Simulation summary

Calculations on a scandium dopant on a zinc site in zinc silicate-II (substituted fraction x = 1/8) with PBEsol yield a ΔE_sub of -2.72 eV.
Calculations on a carbon dopant on a silicon site in hexagonal molybdenum disilicide (substituted fraction x = 1/18) with LDA (remark: doubtful: it includes the strain energy of another functional's geometry) yield a ΔE_sub of 3.95 eV.
With r²SCAN+rVV10, we obtain for an arsenic dopant on a titanium site in macedonite (lead titanate) (substituted fraction x = 1/8) a ΔE_sub of 7.47 eV.
With PET-OMat-S (machine-learned potential), we obtain for Bi substituting for As (site 3 of 5) in Ga6PAs5 [Pm] (1 in 10) a ΔE_sub of 1.27 eV.
With MS-B86bl, we obtain for Hg substituting for In in Pd7In [Fm-3m] (1 in 4) (remark: doubtful: it includes the strain energy of another functional's geometry) a ΔE_sub of 1.37 eV.
With PBEsol, we obtain for a lead dopant on a hafnium site in dihafnium silicide [I4/mcm] (substituted fraction x = 1/16) a ΔE_sub of 2.32 eV.
Calculations on a tantalum dopant on a zirconium site in intermetallic MgZrNi2Bi2 [Fdd2] (substituted fraction x = 1/4) with HSE06 (remark: doubtful: it includes the strain energy of another functional's geometry) yield a ΔE_sub of 2.33 eV.
With HSE06, we obtain for a carbon dopant on a germanium site in GeSi5 [P2] (substituted fraction x = 1/8) (remark: doubtful: it includes the strain energy of another functional's geometry) a ΔE_sub of 1.33 eV.
Calculations on a platinum dopant on a titanium site in B2 CoTi [Pm-3m] (substituted fraction x = 1/16) with SevenNet-l3i5 (machine-learned potential) yield a ΔE_sub of -0.38 eV.
With HSE06, we obtain for a boron dopant on a carbon site (next to 4 W) in TiW2SiC4 [P3m1] (substituted fraction x = 1/16) a ΔE_sub of 0.32 eV.
With r²SCAN, we obtain for a zirconium dopant on a calcium site in calcium tungstate [C2/c] (substituted fraction x = 1/4) (remark: doubtful) a ΔE_sub of 2.11 eV.
Calculations on an aluminum dopant on a germanium site in ordered Ge0.5Si0.5O2 [I-4] (substituted fraction x = 1/5) with PBEsol yield a ΔE_sub of -0.79 eV.